DFT results

Crystal & Symmetry & System & Method & Remark & Result \\
\hline
gaseous Ga(NH2)3 & - & name: triamidogallium & B2GP-PLYP-D3(BJ)//ωB97X-D3(BJ) & - & vertical ionisation energy (VIE) 9.14 eV \\
SiCl4 on hydroxylated bixbyite In2O3(111) with 3.4 bridging OH per nm² & - & coverage 0.56 per nm², intact & RPBE-D3//r²SCAN+rVV10 & not checked against measurements; partly dissociated, with a bond stretched by over 18%; at best metastable, as a reacted form is lower in r2SCAN+rVV10; a bond of the surface opens & ΔE_ads (negative means binding) -1.05 eV \\
CuAu-ordered GaAlAs2 & P-4m2 & Si on Ga's site, an ordered alloy, with the pure elements as reservoirs & HSE06 & not checked against measurements & defect formation enthalpy with the Fermi energy at midgap 1.01 eV; defect charge state q (EF at midgap) 1 e; defect formation energy ΔHD,q (q = +1, EF = EV) 0.09 eV; defect formation energy ΔHD,q (q = 0, EF = EV) 1.83 eV \\
amorphous InGaZnO4 of low density (4.75 g/cm³) & - & O atom (bonded to 1 In, 1 Ga and 1 Zn at 1.82 to 2.17 Å), defect-free, quenched sample 5 & HSE06 on r²SCAN geometries & such values missed their lab check; a learned potential made the glass & ¹⁷O quadrupole coupling constant (C_Q) 4.02 MHz \\
gaseous Rh(OMe) & - & name: methoxorhodium & ωB97M-V//ωB97X-D3(BJ) & - & Rh 4d contribution to the orbital from which the electron is removed in vertical ionisation 99 %; root-mean-square (RMS) radius of the orbital from which the electron is removed in vertical ionization 1.0 Å \\
adsorbate-free Rh(111) & - & Si atom (in C2H6Si; bonded to 2 C, and to 3 Rh of the surface) of reacted SiMe3Cl (split into C2H6Si (on Rh), CH3 (on Rh) and Cl (on Rh)), coverage 1.01 per nm² & r²SCAN on r²SCAN+rVV10 geometries & other products may be lower & Bader charge on Si in the ground state 2.13 e; final-state Bader charge of Si, including the core-hole charge 0.98 e; change in adsorbate Bader electron population from the ground state to the core-hole state (overestimates electron transfer) 1.51 \\
clean (100)-oriented TiN surface & - & tricarbonyl(trimethylenemethane)ruthenium adsorbed on a full inhibitor layer of butanethiol (bound by BuSH → C4H9S* + ½ H2; 5.6 per nm²), 1.78 nm² cell & r²SCAN+rVV10 & not checked against measurements; its electronic state is in doubt; the reference layer relaxed to a lower form & non-dissociative adsorption energy (negative if bound) -0.30 eV \\
reaction InCl2(AsH3)(g) → InCl2(g) + AsH3(g) & - & - & B2GP-PLYP-D3(BJ)//ωB97X-D3(BJ) & not checked against measurements & 0 K bond dissociation energy 0.42 eV \\
reaction CH3CH(CH3)NCH(O)CHNCH(CH3)CH3* → iPr-dad* + O* on Ni(111) & - & iPr-dad: 1,4-diisopropyl-1,4-diazabutadiene & harmonic transition-state theory on rev-vdW-DF2 & this method missed its lab check on barriers & 200 °C forward rate constant, log10(k/s⁻¹) 8.9; 300 °C forward rate constant, log10(k/s⁻¹) 9.6; 400 °C forward rate constant, log10(k/s⁻¹) 10.1; log10 of the reverse rate coefficient in s⁻¹ per surface site at 300 °C, for unit coverages of the reacting species -0.1 \\
gas-phase dissociative electron attachment e⁻ + HfCl2(OiPr) → HfCl2 + OiPr⁻ & - & - & PBE0-D3(BJ)//ωB97X-D3(BJ) & not checked against measurements & thermochemical reaction threshold ΔE(0 K) 3.66 eV \\
Ni5Al3 & Cmmm & stoichiometric crystal, with the a axis shorter than b & RPBE + transition-state theory with r²SCAN vibrations & the same calculation in r2SCAN missed its lab check on diffusion in compounds; a lower path may exist & activation energy for net-transport (not tracer) diffusion of Ni along the a axis at 300 °C 2.14 eV; log10 of the mass-transport (non-tracer) diffusion coefficient of Ni along the a axis in cm²/s at 100 °C -30.6; log10 of the mass-transport (non-tracer) diffusion coefficient of Ni along the a axis in cm²/s at 300 °C -20.5; log10 of the mass-transport (non-tracer) diffusion coefficient of Ni along the a axis in cm²/s at 400 °C -17.7 \\
isolated slab with 5 metal-atom layers built from bulk P21/c HfO2 in the (111) orientation & - & at -3% biaxial strain, bare & r²SCAN+rVV10 & not checked against measurements & average bond distance in metal layer 1 counting inward from the surface (mean of top and bottom) 2.085 Å; average bond distance in metal layer 2 counting inward from the surface (mean of top and bottom) 2.099 Å; average bond distance in metal layer 3 counting inward from the surface (mean of top and bottom) 2.099 Å \\